First-principles data

Formula, System, Method, Remark, Electron affinity [eV]
CaSn₃O₄, "two-dimensional (2D) nanosheet, under an in-plane biaxial strain of +2%", GGA-PBE, doubtful, 3.1
Zr₄S₅Se₃, "two-dimensional (2D) nanosheet, under an in-plane biaxial strain of +1.6%", r²SCAN, -, 5.2